[GGA-PBE] BiPb (space group P4/mmm, #123) (remark: doubtful): Fermi-surface average of vF = 11.08 10⁵ m/s
[LDA (VWN)] YPb3 (space group Pm-3m) (remark: doubtful): Fermi-surface average of vF = 6.115 10⁵ m/s